Simulation summary

Calculations on a Ni-for-Co substitution in Al₃Co (space group Pm3̄m) (doped with 11.1% nickel) with DFT (PBEsol) yield an a-axis lattice constant of 3.767 Å, a mean dopant-site bond length (CN = 12) of 2.680 Å and a change in average atomic volume of 0.326 %. With r2SCAN meta-GGA, we obtain for AlAs₃GaIn (space group P3m1) an a-axis lattice constant of 4.110 Å, a unit-cell edge length c of 10.11 Å, a density of 4.901 g/cm3, an average nearest-neighbor distance ⟨dNN⟩ of 2.482 Å and a shortest nearest-neighbor distance of 2.442 Å. Calculations on a Cu-for-Mg substitution in magnesium metasilicate (space group C2/m) (1/6 substitution) with DFT (PBE) yield an a-axis lattice constant of 10.81 Å, a cell length b of 2.785 Å, a unit-cell edge length c of 6.514 Å, a mean dopant-site bond length (CN = 6) of 2.114 Å and a change in average atomic volume of 0.881 %. Calculations on a W-for-Sb substitution in CsO₃Sb (space group Pm3̄m) (1/8 substitution) with r2SCAN meta-GGA yield an a-axis lattice constant of 4.150 Å and a mean dopant-site bond length (CN = 6) of 1.967 Å. With r2SCAN meta-GGA, we obtain for a Bi-for-Te substitution in zinc-blende beryllium telluride (1/16 substitution) an a-axis lattice constant of 5.667 Å, a mean dopant-site bond length (CN = 4) of 2.485 Å and a change in average atomic volume of 0.224 %. With DFT (PBE), we obtain for AlAs₂Ga₂P (space group P3m1) an a-axis lattice constant of 4.006 Å and a unit-cell edge length c of 9.803 Å. With PBE+D3(BJ), we obtain for an I-for-Br substitution in ruthenium(III) bromide (space group P6₃/mcm) (1/18 substitution) an a-axis lattice constant of 6.450 Å, a unit-cell edge length c of 5.849 Å, a mean dopant-site bond length (CN = 2) of 2.637 Å and a change in average atomic volume of 1.271 %. Calculations on a Cl-for-S substitution (next to 1 Hf and 2 Pt) in HfPtS₂Te₂ (space group Pm) (1/8 substitution) with rev-vdW-DF2 yield an a-axis lattice constant of 6.175 Å, a cell length b of 3.753 Å, a unit-cell edge length c of 6.351 Å, a mean dopant-site bond length (CN = 3) of 2.818 Å and a change in average atomic volume of 2.168 %.